First-principles data

[DFT (r2SCAN)] Ca2Cu3ZnAl4 [#115]: C_abs/V of a small sphere in water (400–700 nm) = 27 μm²/μm³, C_abs/V of a small sphere in water (700–1350 nm) = 4.0 μm²/μm³
[DFT (r2SCAN)] La2Ni3OsSi4 [#115]: C_abs/V of a small sphere in water (400–700 nm) = 17 μm²/μm³, C_abs/V of a small sphere in water (700–1350 nm) = 6.2 μm²/μm³
[DFT (r2SCAN)] ZrNbMo2 [#123]: C_abs/V of a small sphere in water (400–700 nm) = 13 μm²/μm³, C_abs/V of a small sphere in water (700–1350 nm) = 3.5 μm²/μm³
[DFT (r2SCAN)] BiZr2O2 [#139]: C_abs/V of a small sphere in water (400–700 nm) = 11 μm²/μm³, C_abs/V of a small sphere in water (700–1350 nm) = 5.7 μm²/μm³
[DFT (r2SCAN)] LaZn2Ga2 [#129]: C_abs/V of a small sphere in water (400–700 nm) = 13 μm²/μm³, C_abs/V of a small sphere in water (700–1350 nm) = 5.6 μm²/μm³
[DFT (r2SCAN)] YTa2Fe3 [P4/mmm]: C_abs/V of a small sphere in water (400–700 nm) = 11 μm²/μm³, C_abs/V of a small sphere in water (700–1350 nm) = 4.4 μm²/μm³
[DFT (r2SCAN)] Ca4CuAu [#15]: C_abs/V of a small sphere in water (400–700 nm) = 55 μm²/μm³, C_abs/V of a small sphere in water (700–1350 nm) = 6.0 μm²/μm³
[DFT (r2SCAN)] La5YAu6 [Immm]: C_abs/V of a small sphere in water (400–700 nm) = 33 μm²/μm³, C_abs/V of a small sphere in water (700–1350 nm) = 6.9 μm²/μm³
[DFT (r2SCAN)] Hf2Ni2Ir [P4/mbm]: C_abs/V of a small sphere in water (400–700 nm) = 14 μm²/μm³, C_abs/V of a small sphere in water (700–1350 nm) = 5.5 μm²/μm³
[DFT (r2SCAN)] Au3Al2 [Pnma]: C_abs/V of a small sphere in water (400–700 nm) = 13 μm²/μm³, C_abs/V of a small sphere in water (700–1350 nm) = 3.2 μm²/μm³
[DFT (r2SCAN)] TbPt2Si2 [#139]: C_abs/V of a small sphere in water (400–700 nm) = 23 μm²/μm³, C_abs/V of a small sphere in water (700–1350 nm) = 5.8 μm²/μm³
[DFT (r2SCAN)] Ba2ZrVS6 [#225]: C_abs/V of a small sphere in water (400–700 nm) = 11 μm²/μm³, C_abs/V of a small sphere in water (700–1350 nm) = 5.3 μm²/μm³
[DFT (r2SCAN)] Pt3B [#44]: C_abs/V of a small sphere in water (400–700 nm) = 20 μm²/μm³, C_abs/V of a small sphere in water (700–1350 nm) = 4.1 μm²/μm³
[DFT (r2SCAN)] MoRu2 [#194]: C_abs/V of a small sphere in water (400–700 nm) = 7.0 μm²/μm³, C_abs/V of a small sphere in water (700–1350 nm) = 2.0 μm²/μm³
[DFT (r2SCAN)] DyCuAs2 [P4/nmm]: C_abs/V of a small sphere in water (400–700 nm) = 16 μm²/μm³, C_abs/V of a small sphere in water (700–1350 nm) = 6.1 μm²/μm³
[DFT (r2SCAN)] Pt2FeGa [#123]: C_abs/V of a small sphere in water (400–700 nm) = 12 μm²/μm³, C_abs/V of a small sphere in water (700–1350 nm) = 5.2 μm²/μm³
[DFT (r2SCAN)] CaYIn2 [P4/mmm]: C_abs/V of a small sphere in water (400–700 nm) = 15 μm²/μm³, C_abs/V of a small sphere in water (700–1350 nm) = 5.4 μm²/μm³
[DFT (r2SCAN)] MoNi9In2 [#123]: C_abs/V of a small sphere in water (400–700 nm) = 13 μm²/μm³, C_abs/V of a small sphere in water (700–1350 nm) = 2.8 μm²/μm³
[DFT (r2SCAN)] Ca3PtGe3 [#12]: C_abs/V of a small sphere in water (400–700 nm) = 13 μm²/μm³, C_abs/V of a small sphere in water (700–1350 nm) = 8.7 μm²/μm³
[DFT (r2SCAN)] IrZnIn4 [I4/mcm]: C_abs/V of a small sphere in water (400–700 nm) = 12 μm²/μm³, C_abs/V of a small sphere in water (700–1350 nm) = 6.4 μm²/μm³
[DFT (r2SCAN)] YNiSi3 [#107]: C_abs/V of a small sphere in water (400–700 nm) = 11 μm²/μm³, C_abs/V of a small sphere in water (700–1350 nm) = 4.3 μm²/μm³
[DFT (r2SCAN)] LaIrCuGa5 [#44]: C_abs/V of a small sphere in water (400–700 nm) = 15 μm²/μm³, C_abs/V of a small sphere in water (700–1350 nm) = 5.0 μm²/μm³
[DFT (r2SCAN)] HoAuGe [#186]: C_abs/V of a small sphere in water (400–700 nm) = 10 μm²/μm³, C_abs/V of a small sphere in water (700–1350 nm) = 2.0 μm²/μm³
[DFT (r2SCAN)] Ag4AlSn [#123]: C_abs/V of a small sphere in water (400–700 nm) = 12 μm²/μm³, C_abs/V of a small sphere in water (700–1350 nm) = 2.6 μm²/μm³
[DFT (r2SCAN)] V4Mo2Ru3 [#164]: C_abs/V of a small sphere in water (400–700 nm) = 8.0 μm²/μm³, C_abs/V of a small sphere in water (700–1350 nm) = 2.8 μm²/μm³
[DFT (r2SCAN)] La12Rh6Sn [#204]: C_abs/V of a small sphere in water (400–700 nm) = 17 μm²/μm³, C_abs/V of a small sphere in water (700–1350 nm) = 4.6 μm²/μm³
[DFT (r2SCAN)] CsCl-type LaHg [#221]: C_abs/V of a small sphere in water (400–700 nm) = 26 μm²/μm³, C_abs/V of a small sphere in water (700–1350 nm) = 5.4 μm²/μm³
[DFT (r2SCAN)] CrMnFe2 [#216]: C_abs/V of a small sphere in water (400–700 nm) = 11 μm²/μm³, C_abs/V of a small sphere in water (700–1350 nm) = 3.5 μm²/μm³
[DFT (r2SCAN)] Sc2Rh5InSi2 [#127]: C_abs/V of a small sphere in water (400–700 nm) = 16 μm²/μm³, C_abs/V of a small sphere in water (700–1350 nm) = 4.4 μm²/μm³
[DFT (r2SCAN)] SrRh2InSn [#129]: C_abs/V of a small sphere in water (400–700 nm) = 25 μm²/μm³, C_abs/V of a small sphere in water (700–1350 nm) = 5.4 μm²/μm³
[DFT (r2SCAN)] Pd4CuZn8 [#25]: C_abs/V of a small sphere in water (400–700 nm) = 20 μm²/μm³, C_abs/V of a small sphere in water (700–1350 nm) = 3.9 μm²/μm³
[DFT (r2SCAN)] Sc2Mo2C3 [#12]: C_abs/V of a small sphere in water (400–700 nm) = 14 μm²/μm³, C_abs/V of a small sphere in water (700–1350 nm) = 5.6 μm²/μm³